Simulation summary

* MgZnSSe (No. 25), -1% [001] uniaxial strain: DFT (PBE) hole mass (harmonic mean over directions) 0.444 m_e, energy relative to the unstrained cell 0.303 meV/atom, uniaxial stress, positive in tension -0.383 GPa
* Tl2ClI (No. 38), -1.5% [100] uniaxial strain: DFT (PBEsol) hole mass (harmonic mean over directions) 0.333 m_e, energy relative to the unstrained cell 0.290 meV/atom, uniaxial stress, positive in tension -0.181 GPa
* InGaN2 (Cm), -4.5% uniaxial strain along [001], other dimensions held: revPBE+D3(BJ) hole mass (harmonic mean over directions) 0.261 m_e
* Cs2Cd2Cl3Br3 (No. 25): optB88-vdW (remark: doubtful) hole mass (harmonic mean over directions) 0.884 m_e
* Al8Se5S3 (No. 156), lattice fixed to that of Ga8Se5S3: r2SCAN+D3(BJ) hole mass (harmonic mean over directions) 0.518 m_e
* LaTaO4 (No. 13), +0.5% [001] uniaxial strain: DFT (PBEsol) hole mass (harmonic mean over directions) 1.907 m_e, energy relative to the unstrained cell 0.199 meV/atom, uniaxial stress, positive in tension 0.917 GPa
* B4AlSbAs4 (No. 8): WC hole mass (harmonic mean over directions) 0.240 m_e
* BaSrTi2O6 (No. 99): DFT (PBEsol) (remark: doubtful) hole mass (harmonic mean over directions) 1.181 m_e